Calculations on the cobalt manganese vanadium nitride CoMnVN3 (space group #8) with r2SCAN meta-GGA yield an energy relative to competing phases of 79 meV per atom.
With r2SCAN+rVV10, we obtain for Rb2Mn3SnAs4 (space group Cm) an energy relative to competing phases of 6 meV per atom.
With r2SCAN meta-GGA, we obtain for Co2BiTe (space group P-6m2) an energy relative to competing phases of 215 meV per atom and an electronic density of states at the Fermi level N(EF) of 0.50 per eV per atom.
Calculations on LiBe5H11 (space group P21/c) with r2SCAN meta-GGA yield an energy relative to competing phases of 16 meV per atom.
With r2SCAN+rVV10, we obtain for the silver mercury tin sulfide Ag2HgSnS4 (space group #82) an energy relative to competing phases of 16 meV per atom.
With r2SCAN+U, we obtain for AlMoO3 (space group R-3) an energy relative to competing phases of 19 meV per atom.
With r2SCAN+D4, we obtain for CH3PCl3 (space group #1) an energy relative to competing phases of 7 meV per atom.
With r2SCAN+rVV10, we obtain for CdRuBr6 (space group C2) an energy relative to competing phases of 8 meV per atom.
Calculations on the sodium lithium magnesium nitride NaLiMg2N2 (space group #11) with r2SCAN meta-GGA yield an energy relative to competing phases of 74 meV per atom.
With r2SCAN meta-GGA, we obtain for Ta4FeP (space group I422) an energy relative to competing phases of -32 meV per atom and an electronic density of states at the Fermi level N(EF) of 0.37 per eV per atom.
With r2SCAN meta-GGA, we obtain for the potassium strontium scandium selenide KSr2ScSe4 (space group #65) an energy relative to competing phases of 34 meV per atom.
Calculations on the iron cobalt silicide Fe2CoSi (space group #129) with r2SCAN meta-GGA yield an energy relative to competing phases of -3 meV per atom and an electronic density of states at the Fermi level N(EF) of 0.55 per eV per atom.
With r2SCAN meta-GGA, we obtain for TiRh2Be (space group Fm-3m) an energy relative to competing phases of -80 meV per atom and an electronic density of states at the Fermi level N(EF) of 0.08 per eV per atom.
Calculations on FeVF6 (space group R-3) with r2SCAN meta-GGA yield an energy relative to competing phases of -5 meV per atom.
Calculations on the Mn-Ni-Pd compound MnNi2Pd (space group #123) with r2SCAN meta-GGA yield an energy relative to competing phases of 61 meV per atom and an electronic density of states at the Fermi level N(EF) of 0.48 per eV per atom.
Calculations on the V-Fe-Co-Be compound VFeCoBe (space group #166) with r2SCAN meta-GGA yield an energy relative to competing phases of 37 meV per atom and an electronic density of states at the Fermi level N(EF) of 0.02 per eV per atom.
Calculations on Hf5CuAu4 (space group P4/n) with DFT (PBE) yield an energy relative to competing phases of 9 meV per atom.
Calculations on the Ti-Rh compound Ti7Rh (space group #12) with DFT (PBE) yield an energy relative to competing phases of 20 meV per atom.
With r2SCAN+U, we obtain for the manganese aluminum osmium oxide Mn2AlOsO6 (space group #146) an energy relative to competing phases of 61 meV per atom.
With r2SCAN+rVV10, we obtain for the Cs-Ca-Mg-Bi compound Cs3Ca2MgBi3 (space group #67) an energy relative to competing phases of 5 meV per atom.
Calculations on 2-manganese tetraphosphide with r2SCAN+rVV10 yield an energy relative to competing phases of 9 meV per atom.
With r2SCAN meta-GGA, we obtain for the Sc-Hf-Zr-Pt compound Sc2Hf2ZrPt5 (space group #63) an energy relative to competing phases of 17 meV per atom and an electronic density of states at the Fermi level N(EF) of 0.60 per eV per atom.
With r2SCAN+rVV10, we obtain for cesium nitrite (space group #38) an energy relative to competing phases of 13 meV per atom.
Calculations on barium digermanide (space group #74) with r2SCAN meta-GGA yield an energy relative to competing phases of 71 meV per atom and an electronic density of states at the Fermi level N(EF) of 0.40 per eV per atom.